compound; space group; method; ΔE_mix vs. P-31m Hf2TiSe6 and P-31m Zr2TiSe6 [meV atom⁻¹]
HfZrTiSe6; P312, #149; HSE06+D3; 0.344